Within PBEsol at r²SCAN's lattice, C on Si's site next to Ge on Si's site in β-Si3N4 [P63/m] (charge -1, C1 symmetry) (remark: the defect has a further local mode, which wasn't calculated) is found to have a ⟨d(C–N)⟩ over 3 N neighbors of the defect C of 1.432 Å.